DFT results

crystal  symmetry  method  remark  heat of formation [eV per atom]
monoclinic BiIn<sub>2</sub>O<sub>5</sub>  C2/c, #15  r2SCAN  -  -1.50
VZnCd2Sn3  C2/m  r2SCAN  not the ground state; doubtful  0.23
rhombohedral CHfN<sub>4</sub>Nb<sub>4</sub>  R3m, #160  MACE-MPA-0 (machine-learned potential)  -  -1.06
tetragonal Ge<sub>3</sub>Li<sub>4</sub>Sr  P4/mmm, #123  MACE-MPA-0 (machine-learned potential)  -  -0.31
Pt3Au  Cmmm  PBEsol  -  0.04
tetragonal MgPt<sub>2</sub>Sc<sub>3</sub>  P4/mmm, #123  MS-PBEl  -  -0.87
tetragonal BMg<sub>3</sub>N<sub>3</sub>  P4/mmm, #123  vdW-DF2  -  -1.17
tetragonal Mg<sub>2</sub>S<sub>2</sub>SnTe  I4/mmm, #139  PET-MAD-S 1.6 (machine-learned potential)  -  -0.95